Computed values

At the r2SCAN level, La3Ge2Cl (space group Immm) shows a formation energy from the elements of -1.4 eV atom⁻¹. At the Meep, on r2SCAN with the gap of HSE06 level, CaSnI4 (space group #10) shows a WGP extinction ratio at 248 nm of 34.4 dB and an optical transmission through the wire-grid polarizer (WGP) at 248 nm of 44 %. At the linear response in r2SCAN level, LuPdAl (space group #189) shows an electron-phonon coupling constant λ of 0.45. At the r2SCAN level, alpha-KNO3 (space group Pnma) shows a D_calc of 2.16 g cm⁻³, an energy above the lowest-energy combination of other phases of -144 meV/atom and an E_coh of 3.89 eV atom⁻¹. As measured, it has a density of 2.1 g/cm³ (specific gravity) and a cohesive energy of 1804.1 kJ/mol (298 K). According to r2SCAN, MnAu(112) (space group #123) has an E_vac − EF of 4.1 eV. At the r2SCAN level, MgHg (space group Pm-3m) shows a formation energy from the elements of -0.2 eV atom⁻¹. Experimentally, it has a formation enthalpy of -56.3 kJ/mol for MgHg (298 K, Knudsen effusion mass spectrometry). According to Boltzmann equation in r2SCAN+rVV10, arsenopyrite-type RuSbTe has an off-diagonal fraction κOD/κL at 300 K (BTE, r2SCAN) of 0.51 %, a κL,max/κL,min at 300 K (r2SCAN, BTE) of 1.12, a lattice contribution to the thermal conductivity along the least conducting axis at 300 K, calculated by solving the BTE with the r²SCAN functional of 17.73 W/m-K, an average phonon linewidth-to-frequency ratio at 300 K from the Boltzmann transport equation with r2SCAN of 0.23 % and a mean κ_lat at T = 300 K obtained by solving the phonon Boltzmann equation with r2SCAN force constants of 19.02 W/m-K. At the linear response in r2SCAN level, K2Mg5In3 (space group I4/mmm) shows an electron-phonon coupling constant λ of 0.28. At the Boltzmann equation in r2SCAN level, MgSeO3 (space group #62) shows an off-diagonal fraction κOD/κL at 300 K (BTE, r2SCAN) of 5.64 %, a κL,max/κL,min at 300 K (r2SCAN, BTE) of 1.05, a lattice contribution to the thermal conductivity along the least conducting axis at 300 K, calculated by solving the BTE with the r²SCAN functional of 5.98 W/m-K, an average phonon linewidth-to-frequency ratio at 300 K from the Boltzmann transport equation with r2SCAN of 1.79 % and a r²SCAN-calculated mean κph at 300 K of 6.17 W/m-K. According to r2SCAN+rVV10, TaRu2(112) (space group #62) has a surface energy σ of 3.4 J/m^2. At the r2SCAN level, Fe4Ni3 (space group #2) shows a largest local moment of 2.93 μ_B, a μ0M of 1.97 T, a spin polarization ratio at the Fermi energy (absolute value) of 60 % and an E(lowest non-FM order) − E(FM) of 53 meV per magnetic atom. At the r2SCAN, Reuss's bound at 300 K level, Sc2HfN3 (space group #139) shows a bulk modulus in the Reuss approximation at T = 300 K from the r2SCAN meta-GGA of 229.2 GPa. At the r2SCAN+U level, GdYV2O8 (space group #119) shows a shear modulus G of 51 GPa and a Young's modulus of elasticity of 135 GPa. According to r2SCAN, VMo2O6 (space group #136) has a shear modulus G of 125 GPa and a Young's modulus of elasticity of 324 GPa. According to AMSET without the carriers' screening of phonons (r2SCAN's bands fitted to HSE06's, with spin-orbit coupling), Ag2Ga2TeSe3 (space group #5) has an electron drift mobility μ computed using AMSET at a carrier density of 10¹⁹ cm⁻³ and 600 K of 178 cm2/V·s. According to r2SCAN+rVV10, the (10-10) surface of Tm10In3Sb3 (space group P-62m) has a surface energy σ of 1.3 J/m^2.